Q: What does TM give for Hf substituting for Ta (3-fold site) in Ta3AlC2 in P63/mmc (16.7% Hf)?
A: The mean density of states in a window of roughly ±0.4 eV centred on EF is 0.294 states/eV per atom.

Task: estimate the DFT-LDA result for a neutral chlorine vacancy defect in orthorhombic La2CN3Cl in Cmmm, No. 65 (28-atom supercell) (remark: doubtful).
Answer: total magnetic moment per cell 0.000 Bohr magnetons and largest atomic spin magnetic moment 0.000 Bohr magnetons

Q: What does optB88-vdW give for a substitutional bromine impurity at the iodine site in tetragonal copper(I) tetraiodomercurate(II) in P-42m, No. 111 (1 out of 16) (remark: doubtful: it includes the strain energy of another functional's geometry)?
A: The substitution energy is -0.13 eV.

Q: What does r²SCAN give for hexagonal BaPtZn intermetallic in P63/mmc, No. 194?
A: The unit cell dimension a is 4.434 angstrom, the length of lattice vector c is 9.187 angstrom, the ρ is 8.446 g cm⁻³, the avg. NN distance rNN is 2.853 angstrom and the shortest interatomic distance is 2.560 angstrom.